DFT results

When interstitial O in amorphous In-Ga oxide (In:Ga = 1:1) (at a site where it rests at charge 0 as a peroxide ion, with O bonded to In at 2.19 Å, In at 2.24 Å, Ga at 2.33 Å, and O bonded to Ga at 1.87 Å, In at 2.36 Å) is calculated with HSE06 hybrid DFT (remark: a learned potential made the glass; not checked against measurements, and a related check on crystals missed; the RPA puts such levels lower in energy; one site in one model), the (-2/0) CTL below the CBM is 0.81 eV. When Si–Ge bond cleavage in SiH$_3$-GeH$_3$ (a cluster model of SiGe) by HF$_2$⁻ in aqueous solution (3 added explicit waters, c(etchant) = 1 mol/L, along the associative path) is calculated with ωB97M-V/SMD//B3LYP-D4 (remark: this method missed its lab check), the Gibbs energy change ΔG for forming the prereaction complex from the separated reactants at 25 °C is 29.3 kJ mol⁻¹, the activation free energy from the separated reactants to the first transition state (Si–F bond formation) at 25 °C is 59.7 kJ mol⁻¹, the G(first intermediate, adduct) − G(separated reactants) at 25 °C is 53.1 kJ mol⁻¹, the ΔG(separated reactants → Int2) at 25 °C, with the bond cleaved and a new substituent on the central atom is 62.7 kJ mol⁻¹, the TS3 Gibbs energy vs. free reactants (2 H transfers, 25 °C) is 79.5 kJ mol⁻¹ and the product-complex free energy at 25 °C, referenced to the free reactants is -64.9 kJ mol⁻¹. We ran scalar-relativistic r2SCAN on a two-atom system of uncharged B and Ag in free space (B → Ag (at rest), vs. E$_{lab}$, classical scattering on the repulsive part of V(r), lowest state found) (remark: not checked against measurements) and found that its S$_n$ at 110 eV is 42.9 eV Å², its S$_n$ at 330 eV is 76.0 eV Å², its S$_n$ at 1100 eV is 117 eV Å² and its S$_n$ at 3301 eV is 151 eV Å². We ran transition-state theory on rev-vdW-DF2//r2SCAN+rVV10 on the reaction [C2H3O2]* + MoF6 → F* + [C2H3O2]MoF5* at a full inhibitor layer of acetic acid (bound by AcOH → C2H3O2* + ½ H2; 5.6 per nm²), less one molecule per cell, on clean (100) surface of TiN (A = 1.78 nm², P = 10 Pa) (remark: not checked against measurements; other bonds change too; with estimated vibrations) and found that its log10 of the back-reaction rate constant in s⁻¹ at 400 °C is 10.6.